Computed values

DFT-r2SCAN gives Y2Ir3AuGe4 [P-4m2] a bare plasma frequency ωpl of 4.25 eV, an RMS Fermi velocity of 5.25 ×10⁵ m/s, an interconnect figure of merit ρλ of 14.7 ×10⁻¹⁶ Ω m², a minimum plasma frequency of 2.15 eV, a highest plasma frequency ωp in any direction of 4.97 eV and a ρ × λ (best axis) of 10.7 ×10⁻¹⁶ Ω m². DFT-r2SCAN gives Pd2CuAg [R-3m] a bare plasma frequency ωpl of 6.35 eV, an RMS Fermi velocity of 6.85 ×10⁵ m/s, an interconnect figure of merit ρλ of 9.30 ×10⁻¹⁶ Ω m², a minimum plasma frequency of 5.68 eV, a highest plasma frequency ωp in any direction of 6.65 eV and a ρ × λ (best axis) of 7.90 ×10⁻¹⁶ Ω m². DFT-r2SCAN gives Li2Sn5 [P4/mbm] a bare plasma frequency ωpl of 7.55 eV, an RMS Fermi velocity of 11.7 ×10⁵ m/s, an interconnect figure of merit ρλ of 10.7 ×10⁻¹⁶ Ω m², a minimum plasma frequency of 7.46 eV, a highest plasma frequency ωp in any direction of 7.74 eV and a ρ × λ (best axis) of 10.1 ×10⁻¹⁶ Ω m². DFT-r2SCAN predicts that Zr3IrPt2Al3 [P-62m] has a bare plasma frequency ωpl of 3.03 eV, an RMS Fermi velocity of 3.44 ×10⁵ m/s, an interconnect figure of merit ρλ of 21.1 ×10⁻¹⁶ Ω m², a minimum plasma frequency of 2.38 eV, a highest plasma frequency ωp in any direction of 4.03 eV and a ρ × λ (best axis) of 12.8 ×10⁻¹⁶ Ω m².